{"formula": "YPd₆Al", "sg": "P4/mmm, no. 123", "case": "neutral Y vacancy, 32 atoms/cell", "xc": "r2SCAN meta-GGA", "density of states N(E) averaged over approximately EF ± 0.4 eV [states/eV per atom]": 0.727}
{"formula": "In2Te", "sg": "P-3m1", "case": "neutral In-on-Te antisite, 54-atom cell", "xc": "DFT (PBEsol)", "density of states N(E) averaged over approximately EF ± 0.4 eV [states/eV per atom]": 0.345}
{"formula": "Zn₇Al", "sg": "Fm3̄m, no. 225", "case": "Hg-for-Al substitution, 1-in-4 replacement", "xc": "r2SCAN meta-GGA", "density of states N(E) averaged over approximately EF ± 0.4 eV [states/eV per atom]": 0.301}
{"formula": "Ca₃FeN₃", "sg": "P6₃/m, no. 176", "case": "neutral Fe vacancy, 28 atoms/cell", "xc": "r²SCAN+rVV10", "density of states N(E) averaged over approximately EF ± 0.4 eV [states/eV per atom]": 0.198, "degree of spin polarisation around EF [%]": 61.36, "net magnetic moment of the simulation cell (spin only) [Bohr magnetons]": 0.155, "largest atomic spin magnetic moment [Bohr magnetons]": 1.814}
{"formula": "AgSbSe3", "sg": "C2/m", "case": "neutral Se-on-Ag antisite, 30-atom cell", "xc": "DFT-LDA", "density of states N(E) averaged over approximately EF ± 0.4 eV [states/eV per atom]": 0.419}
{"formula": "Nb12MoAl3", "sg": "Pmmm", "case": "Ga substituting for Al (site 1 of 2), 1 in 6", "xc": "optB88-vdW", "density of states N(E) averaged over approximately EF ± 0.4 eV [states/eV per atom]": 1.004}
{"formula": "La₂Pt₂Mg", "sg": "P4/mbm, no. 127", "xc": "WC+SOC", "density of states N(E) averaged over approximately EF ± 0.4 eV [states/eV per atom]": 0.726}
{"formula": "Ti₈CN₃", "sg": "P4̄m2, no. 115", "case": "B-for-N substitution (site 1 of 2), 1-in-6 replacement", "xc": "optPBE-vdW", "density of states N(E) averaged over approximately EF ± 0.4 eV [states/eV per atom]": 0.660}
{"formula": "Mo12PtGe3", "sg": "Pmmm", "xc": "OFR2", "density of states N(E) averaged over approximately EF ± 0.4 eV [states/eV per atom]": 0.533}
{"formula": "VRuPtNi", "sg": "Pmmm, no. 47", "case": "Ti-for-vanadium substitution, 1-in-8 replacement", "xc": "r2SCAN meta-GGA", "density of states N(E) averaged over approximately EF ± 0.4 eV [states/eV per atom]": 0.860}
{"formula": "GeBiSbTe₄", "sg": "P2, no. 3", "case": "neutral Te interstitial, 28 atoms/cell", "xc": "DFT (PBEsol)", "density of states N(E) averaged over approximately EF ± 0.4 eV [states/eV per atom]": 0.428}
{"formula": "Sc₄Rh₇Ge₆", "sg": "Im3̄m, no. 229", "xc": "DFT (PBEsol)", "density of states N(E) averaged over approximately EF ± 0.4 eV [states/eV per atom]": 0.440}
{"formula": "La2ZnO2", "sg": "I4/mmm", "case": "neutral Zn vacancy, 25-atom cell", "xc": "DFT (PBEsol)", "density of states N(E) averaged over approximately EF ± 0.4 eV [states/eV per atom]": 0.584}
{"formula": "4Hb-TaSe2", "sg": "P63/mmc", "case": "Al substituting for Ta (site 1 of 2), 1 in 12", "xc": "rVV10", "density of states N(E) averaged over approximately EF ± 0.4 eV [states/eV per atom]": 0.558}
{"formula": "La₄SnPbGe₄", "sg": "P4/m, no. 83", "xc": "HSE06 hybrid DFT", "density of states N(E) averaged over approximately EF ± 0.4 eV [states/eV per atom]": 0.326}
{"formula": "LaZrNi8B2", "sg": "P6/mmm", "case": "neutral La-on-Ni antisite (6-fold site), 36-atom cell", "xc": "r²SCAN+rVV10", "density of states N(E) averaged over approximately EF ± 0.4 eV [states/eV per atom]": 0.537}